La₂CuAl₇ in P4mm was studied in r2SCAN, where its absorption cross section per unit volume of a small sphere in water from 400 to 700 nm equals 11 μm²/μm³ and its absorption cross section per unit volume of a small sphere in water from 700 to 1350 nm equals 4.0 μm²/μm³. Within r2SCAN, LaFe2SiB in I4mm is found to have a principal EFG component Vzz at the La site of -12.6 ×10²¹ V/m², an EFG asymmetry (La) of 0.00, a La quadrupolar coupling constant CQ (absolute value) of 62.9 MHz, a highest zero-field quadrupole resonance frequency of the La nuclei of 13.5 MHz, a principal EFG component Vzz at the Fe site of -1.84 ×10²¹ V/m² and an EFG asymmetry (Fe) of 0.95. W5Si3 in I4/mcm was studied in r2SCAN, where its hyperbolic bandwidth equals 0.00 eV and its average interband ε₂ between 800 and 2500 nm equals 55. Within r2SCAN, Ag2Ga4Al3 in P-1 is found to have a real part of the dielectric function at 633 nm of -30 and an optical dielectric constant (imaginary part, 633 nm) of 34.